We ran r²SCAN on the (010) Ga4Au2Sc3 surface [C2/m, monoclinic] (Ga4Au2Sc3 termination above Ga4Au2Sc3) and found that its surface energy is 1.44 J/m².
We ran r²SCAN on the (100) surface of MnGaAl [P42/mmc] (ending in half a plane of GaAl over Mn2GaAl) and found that its tensile surface stress averaged over directions is -0.5 N/m.
When interstitial O in Y3Ga5O12 [Ia-3d] is calculated with r²SCAN with HSE06 band edges (remark: further charges may be stable), the transition level above valence band (+2/+1) is 0.30 eV, the transition level below conduction band (+2/+1) is 5.05 eV, the transition level above valence band (+1/0) is 1.21 eV, the transition level below conduction band (+1/0) is 4.14 eV, the transition level above valence band (0/-2) is 3.40 eV and the transition level below conduction band (0/-2) is 1.95 eV.
When the (010) TiNaRbO3 surface [C2/c, monoclinic] (Rb termination above O, from the bulk band edges) is calculated with r²SCAN, the electron affinity is 0.21 eV.
When O replacing P (O_P) in HgP2 [P43212, tetragonal] (8b lattice site, (x, y, z) = (0.02, 0.02, 0.63), growth limit where this defect forms most easily) is calculated with r²SCAN with HSE06 band edges, the formation energy with Fermi level at valence band top (charge +1) is 1.06 eV, the formation energy with Fermi level at valence band top (charge 0) is 2.00 eV and the formation energy with Fermi level at valence band top (charge -1) is 2.94 eV.
When the (010) surface of Cd3(BO3)2 [Pnnm] (ending in O over B, 2 O and 3 Cd, from the bulk band edges) is calculated with HSE06, the ionization potential is 8.79 eV.
When the (001) surface of Ca5MgZn2 [I4/mcm] (ending in half a plane of Mg over 2 Ca) is calculated with r²SCAN, the outer atoms move out from slab middle (Mg) is -0.28 Å.
When H in an interstitial position (H_i) in ScCuSrSe3 [P21/m, monoclinic] is calculated with r²SCAN with HSE06 band edges, the transition level above valence band (+1/-1) is 0.93 eV and the transition level below conduction band (+1/-1) is 0.37 eV.
When In vacancy in Ra2In2O5 [Ima2] (site 4b at 0.25 0.56 0.02) is calculated with r²SCAN with HSE06 band edges (remark: further charges may be stable), the transition level above valence band (+2/+1) is 0.24 eV, the transition level below conduction band (+2/+1) is 1.65 eV, the transition level above valence band (+1/0) is 0.49 eV, the transition level below conduction band (+1/0) is 1.40 eV, the transition level above valence band (0/-1) is 1.22 eV and the transition level below conduction band (0/-1) is 0.67 eV.
When the (0001) GeAsTe3 surface [P-31m, trigonal] (3 Te termination above Ge, from the bulk band edges) is calculated with r²SCAN+rVV10, the ionization potential is 4.80 eV.
We ran HSE06 on P replacing O (P_O) in wurtzite ZnO [P63mc, hexagonal] and found that its emission width at 300 K (hole capture at charge -1) is 0.48 eV.
We ran r²SCAN with HSE06 band edges on Zr replacing Sc (Zr_Sc) in AlScN2 [Pmc21, orthorhombic] (growth conditions giving the lowest defect formation energy) and found that its formation energy with Fermi level in mid gap is 0.04 eV.
When a H vacancy (V_H) in C7H14ClN10NdO6 [P-1, triclinic] (Wyck. 2i, x/a = 0.48, y/b = 0.34, z/c = 0.74) is calculated with r²SCAN+rVV10 with HSE06 band edges (remark: further charges may be stable; 4f levels left out), the transition level above valence band (0/-1) is 2.05 eV and the transition level below conduction band (0/-1) is 3.28 eV.
When migration of the In interstitial in zincblende BN (+3 charge state) is calculated with CCSD(T) embedded in RPA+ (remark: In r2SCAN a form with the displaced host atom further from the guest, or the host further rearranged, lies up to 0.3 eV below the lowest compact form; this method missed its lab check), the migration barrier (in all three dimensions) is 4.97 eV.
When a Si–vacancy defect pair (Si_Ga–V_In) in ZnGaInO4 [P2/m, monoclinic] (long-range-ordered alloy) is calculated with PBE0 (remark: Si_Ga–v_In can rearrange into a lower defect), the binding energy (positive if they attract) (Si_Ga(+1) + v_In(-2) → Si_Ga–v_In(-1)) is 0.80 eV and the binding energy (positive if they attract) (Si_Ga(+1) + v_In(-3) → Si_Ga–v_In(-2)) is 1.03 eV.
When N replacing Se (N_Se) in W2SeS3 [Pm, monoclinic] (growth conditions giving the lowest defect formation energy) is calculated with r²SCAN+rVV10 with HSE06 band edges, the formation energy with Fermi level in mid gap is 0.75 eV.
We ran r²SCAN+rVV10 on the (110) InZn2AgTe4 surface [I-42m, tetragonal] (AgInTe2 termination above Zn2Te2, from the bulk band edges) and found that its electron affinity is 4.11 eV.
We ran r²SCAN+rVV10 with HSE06 band edges on Li replacing Hg (Li_Hg) in Sn2HgMgAs4 [I-4, tetragonal] (growth conditions giving the lowest defect formation energy) and found that its formation energy with Fermi level in mid gap is 0.52 eV.
We ran r²SCAN with HSE06 band edges on H in an interstitial position (H_i) in WSr3N4 [Pmn21, orthorhombic] (growth conditions giving the lowest defect formation energy) and found that its formation energy with Fermi level at valence band top (charge +1) is -0.71 eV and its formation energy with Fermi level at valence band top (charge -1) is 2.62 eV.
We ran r²SCAN on the (111) TiBi3O7 surface [C2221, orthorhombic] (O termination above Ti) and found that its work function is 6.22 eV.
We ran r²SCAN with HSE06 band edges on Li replacing Hg (Li_Hg) in HgMg2S3 [Fdd2, orthorhombic] and found that its emission width at 300 K (electron capture at charge 0) is 0.53 eV.
When the (11-1) Na3BS3 surface [C2/c, monoclinic] (S termination above Na, from the bulk band edges) is calculated with HSE06, the ionization potential is 5.50 eV.
When C replacing O (C_O) in β-CaB4O7 (4b lattice site, (x, y, z) = (0.23, 0.86, 0.66), growth limit where this defect forms most easily) is calculated with r²SCAN with HSE06 band edges (remark: further charges may be stable), the formation energy with Fermi level at valence band top (charge +4) is -3.75 eV, the formation energy with Fermi level at valence band top (charge +3) is -1.74 eV, the formation energy with Fermi level at valence band top (charge +2) is -0.26 eV, the formation energy with Fermi level at valence band top (charge +1) is 1.78 eV, the formation energy with Fermi level at valence band top (charge 0) is 3.88 eV and the formation energy with Fermi level at valence band top (charge -1) is 6.87 eV.
When a random solid solution of CaPt0.75Ag0.25Sb [Pnma, orthorhombic] is calculated with r²SCAN, the volume is 22.9 Å³ per atom.
When F replacing O (F_O) in Ba2MgB2O6 [R-3m, rhombohedral] (growth conditions giving the lowest defect formation energy) is calculated with r²SCAN with HSE06 band edges, the formation energy with Fermi level in mid gap is 1.18 eV.
We ran RPA+ on HSE06's orbitals on migration of the Sn interstitial in diamond-cubic Si (neutral) (remark: In r2SCAN a form with the displaced host atom further from the guest, or the host further rearranged, lies up to 0.1 eV below the lowest compact form) and found that its migration barrier (in all three dimensions) is 0.53 eV.
We ran r²SCAN on a random solid solution of Cu2ZnSiSe2S2 [Pmn21, orthorhombic] and found that its formation energy is -0.57 eV per atom.
When the (011) Sb2S3 surface [P21/m, monoclinic] (2 Sb termination above S, from the bulk band edges) is calculated with HSE06, the ionization potential is 5.04 eV.
We ran r²SCAN with HSE06 band edges on Zr replacing Mg (Zr_Mg) in Zn7MgSe8 [F-43m, cubic] (remark: further charges may be stable) and found that its zero phonon line (hole capture at charge +1) is 1.49 eV, its relaxation energy (hole capture at charge +1) is 0.27 eV, its mean phonon energy (hole capture at charge +1) is 25 meV, its lower bound on the Huang Rhys factor (hole capture at charge +1) is 10.6, its classical barrier to nonradiative capture (hole capture at charge +1) is 1.40 eV and its emission peak if radiative (hole capture at charge +1) is 1.22 eV.
When the (001) In2ZnMg3 surface [P4/mmm, tetragonal] (a half-occupied layer of Mg termination above In) is calculated with r²SCAN, the tensile surface stress averaged over directions is 0.2 N/m.
When N replacing O (N_O) in TaGaSr2O6 [I4/m, tetragonal] (4e site (0, 0, 0.25)) is calculated with DD-RSH-CAM (remark: further charges may be stable), the transition level above valence band (+3/+2) is 1.37 eV, the transition level below conduction band (+3/+2) is 5.61 eV, the transition level above valence band (+2/0) is 2.43 eV, the transition level below conduction band (+2/0) is 4.54 eV, the transition level above valence band (0/-1) is 2.69 eV and the transition level below conduction band (0/-1) is 4.28 eV.
We ran r²SCAN on the (101) InPt5Sc4 surface [P4/mmm, tetragonal] (a half-occupied layer of ScPt termination above PtIn) and found that its work function is 3.88 eV.